Simulation summary

1. H interstitial near the amorphous HfO$_2$/amorphous SiO$_2$ interface, 4.0 Å into the amorphous HfO2 from interface 1, bonded to 1 O at charge +2, bonded to 3 Hf at charge -1: r²SCAN (remark: one site in one model; a metastable level in HSE06; the H stays a proton, with its electrons on the stack's own atoms; its depth differs with its charge; the same calculation in HSE06 missed its lab check) Fermi level above the amorphous HfO$_2$ VBM at which charge states 0 and -1 have equal formation energy 1.43 eV